{"formula": "gas-phase reaction Ir(nacnac)3 → Ir(nacnac)2 + nacnac", "case": "nacnac: N,N'-dimethyl-2,4-pentanediiminato", "xc": "PBE0-D3(BJ)", "reactant Ir-N distance to the leaving group [Å]": 2.062, "total bond order to the leaving ligand (Wiberg-Mayer analysis)": 0.95, "Σq_Bader over the atoms of the leaving ligand, reactant state [e]": -0.45, "electronic dissociation energy to unrelaxed fragments [kJ/mol]": 577}
{"formula": "gas-phase reaction IrCp(CO)(NCMe) → IrCp(CO) + MeCN", "case": "NCMe: acetonitrile", "xc": "PBE0-D3(BJ)", "reactant Ir-N distance to the leaving group [Å]": 1.947, "total bond order to the leaving ligand (Wiberg-Mayer analysis)": 0.60, "relaxed force constant (1/compliance constant) of the scissile bond [N/m]": 267, "Σq_Bader over the atoms of the leaving ligand, reactant state [e]": -0.05, "electronic dissociation energy to unrelaxed fragments [kJ/mol]": 187}